DFT results

Zr2CuAs4 (space group P-4m2) (+1.5% isotropic strain within the (001) plane) was studied in r2SCAN+SOC, where its volume equals 18.7 Å^3/atom.
Within optB88-vdW, Hg3SbAs2P3 (space group Cm) is found to have a volume of 27.9 Å^3/atom.
Within SOGGA, ZrTiZn10 (space group C2/m) is found to have an enthalpy of formation of -0.15 eV/atom.
CaB2GeO6 (space group R-3) was studied in DFT-r2SCAN, where its conduction-band effective mass equals 1.31 m0.
CoPtSi4 (space group P4/mmm) was studied in LAK, where its average DOS within approximately ±0.2 eV of the Fermi level equals 0.205 states/eV per atom.
Within DFT-PBEsol, YTiB4 (space group Immm) is found to have a lowest optical phonon frequency at Γ (imaginary shown as negative) of 225.2 cm^-1, an electron-phonon mass enhancement parameter λ of 0.265 and a conduction-electron mean free path at 300 K of 12.66 nm.
Within DFT-PBEsol, LiHfNO (space group Pmmn) is found to have a volume of 10.5 Å^3/atom.
Within DFT-r2SCAN, Cs4Br3I (space group Cmmm) is found to have a conduction-band effective mass of 0.38 m0.
ScAlN2 (space group R-3m) (-0.8% uniaxial strain along [11-20]) was studied in DFT-PBEsol, where its strain energy equals 0.849 meV atom⁻¹ and its axial stress under uniaxial loading (tensile positive) equals -3.343 GPa.
Within MS-PBEl, Ga4N3As (space group P3m1) (+1.5% biaxial strain in the (10-10) plane) is found to have an average DOS within approximately ±0.2 eV of the Fermi level of 0.100 states/eV per atom.
In2Ga3P3O3 (space group Pmm2) was studied in AM05, where its mh* (harmonic average over directions) equals 0.244 m0.
Within PET-OMAD-S (machine-learned potential), MgScGaS4 (space group Imma) (remark: without LO-TO splitting) is found to have a highest Γ-point phonon frequency of 379 cm^-1.
Within DFT-r2SCAN, CdAlBiTe (space group R3m) is found to have an enthalpy of formation of -0.29 eV/atom.
ScRhPtIn (space group I-4m2) was studied in vdW-DF3-opt2, where its calculated E_gap equals 0.00 eV.
Within MACE-MPA-0 (machine-learned potential), La2AlGaO6 (space group R-3) is found to have a highest Γ-point phonon frequency of the simulation cell of 687.6 cm^-1.
VZr2 (space group P6/mmm) was studied in r2SCAN+D3(BJ)-ATM, where its average DOS within approximately ±0.2 eV of the Fermi level equals 0.742 states/eV per atom, its mean carrier speed at the Fermi energy equals 3.254 10⁵ m/s, its spin polarization near the Fermi level equals 40.28 % and its max. atomic spin moment ms equals 2.015 μ_B.